Calculated properties

Formula; Space group; Case; Functional; Remark; Substitution energy [eV]
InAlSb₂; No. 160; mercury replacing indium (Hg_In), on 1 of 7 sublattice sites; RPBE+D3; doubtful: it includes the strain energy of another functional's geometry; 1.08
Al₅As₄Sb; No. 82; tin replacing antimony (Sn_Sb), on 1 of 4 sublattice sites; DFT (PBEsol); doubtful: it includes the strain energy of another functional's geometry; 1.54
GaAlAsBi; R3m; Pb substituting for Ga, 1 in 7; DFT (PBEsol); -; 1.30
GeTiO3; -; Bi substituting for Ge in a sheet, 1 in 6; MACE-MPA-0 (machine-learned potential); -; 1.09
W₂GeSi₃; No. 65; molybdenum replacing tungsten (Mo_W) (next to 10 Si), on 1 of 8 sublattice sites; DFT (PBEsol); -; -0.48
MoCoGe; P31m; Si substituting for Ge (next to 3 Co and 6 Mo), 1 in 9; DFT (PBE); -; -0.91
WVS₃Se; No. 156; chromium replacing vanadium (Cr_V), on 1 of 4 sublattice sites; SevenNet-0 (machine-learned potential); doubtful: it includes the strain energy of another functional's geometry; 0.75
Cd₂Hg₂SeTe₃; No. 160; antimony replacing mercury (Sb_Hg) (next to 4 Te), on 1 of 8 sublattice sites; r2SCAN+D4; doubtful: it includes the strain energy of another functional's geometry; 1.51